DFT results

## 2H-tungsten disulfide in #194, -1% strain applied along the [1-100] axis
rev-vdW-DF2 results
strain-induced change in total energy: 1.459 meV per atom
uniaxial stress σ (positive in tension): -2.358 GPa

## Sc2S2Te in Immm, +1.5% biaxial strain in the (100) plane
r2SCAN results
strain-induced change in total energy: 4.284 meV per atom
⟨σ∥⟩ (tension positive): 1.770 GPa